crystal, symmetry, functional, modulus of rigidity [GPa], Young's modulus (Y) [GPa], lateral contraction ratio ν, density ρ [g/cm3], hydrostatic bulk modulus [GPa], universal anisotropy
CuRhO2, P63/mmc, DFT (r2SCAN), 48.6, 134, 0.38, 7.04, 173, 1.7
BaCo(PO4)2, "R-3, rhombohedral", r2SCAN+U, 50.2, 122, 0.21, 4.41, 64.8, 1.4
BiGaO4, "Cmmm, orthorhombic", DFT (r2SCAN), 82.5, 215, 0.30, 8.07, 177, 1.9
TlCu4Se3, "P4/mmm, tetragonal", DFT (r2SCAN), 17.3, 46.7, 0.35, 7.44, 50.9, 0.34
SrCa2Al4, "Immm, orthorhombic", DFT (r2SCAN), 27.3, 65.3, 0.20, 2.40, 29.6, 2.9
Au2AgAl, "P4/mmm, tetragonal", DFT (r2SCAN), 30.1, 83.9, 0.39, 13.2, 131, 2.4
C10H16Cl2N4O8, "P-1, triclinic", r2SCAN+rVV10, 7.2, 19.0, 0.33, 1.77, 16.2, 4.4
Al2SeS2, C2/m, r2SCAN+rVV10, 20.3, 50.8, 0.25, 3.08, 23.4, 7.7
Pt2NiIn, P4/mmm, DFT (r2SCAN), 78.7, 209, 0.33, 15.4, 199, 0.49
La6CoRuIn2, "Fm-3m, cubic", DFT (r2SCAN), 19.2, 50.8, 0.32, 6.53, 47.8, 0.04
Sc4HfP5, "Immm, orthorhombic", DFT (r2SCAN), 78.8, 191, 0.22, 4.60, 112, 0.34
Ba2BiZnO5, "Cmc21, orthorhombic", DFT (r2SCAN), 27.9, 73.1, 0.31, 6.98, 56.3, 3.5